DFT results

r²SCAN gives LaIrGa in P6_3/mmc an electrons per atom (filled shells, La 5d) of 2.0, a band centre from the Fermi level (filled shells, La 5d) of -2.67 eV, an electrons per atom (filled shells, La 4f) of 0.2, a band centre from the Fermi level (filled shells, La 4f) of -1.88 eV, an electrons per atom (filled shells, Ir 5d) of 8.1 and a band centre from the Fermi level (filled shells, Ir 5d) of -2.47 eV. r²SCAN gives Sc2Rh3In in P-3m1 an electrons per atom (filled shells, In 5p) of 2.3 and a band centre from the Fermi level (filled shells, In 5p) of -3.54 eV. r²SCAN gives MnCoAs in P-62m an electrons per atom (filled shells, Mn 3d) of 5.6, a band centre from the Fermi level (filled shells, Mn 3d) of -3.22 eV, an electrons per atom (filled shells, Co 3d) of 8.0, a band centre from the Fermi level (filled shells, Co 3d) of -2.05 eV, an electrons per atom (filled shells, As 4s) of 1.6 and a band centre from the Fermi level (filled shells, As 4s) of -12.88 eV. r²SCAN gives YCrIn5 in P4/mmm an electrons per atom (filled shells, Y 4d) of 2.3, a band centre from the Fermi level (filled shells, Y 4d) of -2.43 eV, an electrons per atom (filled shells, Cr 3d) of 5.1, a band centre from the Fermi level (filled shells, Cr 3d) of -2.10 eV, an electrons per atom (filled shells, In 5s) of 1.1 and a band centre from the Fermi level (filled shells, In 5s) of -5.73 eV. r²SCAN+rVV10 predicts that antiperovskite Sr3BiN has an electrons per atom (filled shells, Bi 6s) of 1.8, a band centre from the valence band top (filled shells, Bi 6s) of -10.32 eV, an electrons per atom (filled shells, Bi 6p) of 4.9, a band centre from the valence band top (filled shells, Bi 6p) of -1.82 eV, an electrons per atom (filled shells, N 2p) of 4.9 and a band centre from the valence band top (filled shells, N 2p) of -1.23 eV. r²SCAN gives CuGa2Al in P2_1/m an electrons per atom (filled shells, Cu 3d) of 9.7, a band centre from the Fermi level (filled shells, Cu 3d) of -4.15 eV, an electrons per atom (filled shells, Ga 4s) of 1.1, a band centre from the Fermi level (filled shells, Ga 4s) of -6.63 eV, an electrons per atom (filled shells, Ga 4p) of 2.3 and a band centre from the Fermi level (filled shells, Ga 4p) of -4.30 eV. r²SCAN predicts that Y3Al3Si in Imm2 has an electrons per atom (filled shells, Y 4d) of 2.1, a band centre from the Fermi level (filled shells, Y 4d) of -1.63 eV, an electrons per atom (filled shells, Al 3p) of 2.4, a band centre from the Fermi level (filled shells, Al 3p) of -2.30 eV, an electrons per atom (filled shells, Si 3p) of 3.1 and a band centre from the Fermi level (filled shells, Si 3p) of -3.12 eV. r²SCAN+U gives BaDyCo4O7 in Cmc2_1 an electrons per atom (filled shells, O 2p) of 5.2 and a band centre from the valence band top (filled shells, O 2p) of -3.23 eV. r²SCAN predicts that Mn5S8 in C2/m has an electrons per atom (filled shells, Mn 3d) of 5.3, a band centre from the Fermi level (filled shells, Mn 3d) of -3.68 eV, an electrons per atom (filled shells, S 3p) of 4.7 and a band centre from the Fermi level (filled shells, S 3p) of -3.69 eV. r²SCAN predicts that LaYIn4 in Imm2 has an electrons per atom (filled shells, In 5s) of 1.0, a band centre from the Fermi level (filled shells, In 5s) of -5.90 eV, an electrons per atom (filled shells, In 5p) of 2.1 and a band centre from the Fermi level (filled shells, In 5p) of -2.63 eV. r²SCAN predicts that HfPd8Ga2 in C2/m has an electrons per atom (filled shells, Hf 5d) of 2.6, a band centre from the Fermi level (filled shells, Hf 5d) of -3.21 eV, an electrons per atom (filled shells, Pd 4d) of 9.3, a band centre from the Fermi level (filled shells, Pd 4d) of -3.01 eV, an electrons per atom (filled shells, Ga 4s) of 1.1 and a band centre from the Fermi level (filled shells, Ga 4s) of -7.08 eV. r²SCAN predicts that phenacite-type lithium molybdate has an electrons per atom (filled shells, Mo 4d) of 3.4, a band centre from the valence band top (filled shells, Mo 4d) of -3.30 eV, an electrons per atom (filled shells, O 2p) of 4.9 and a band centre from the valence band top (filled shells, O 2p) of -1.57 eV.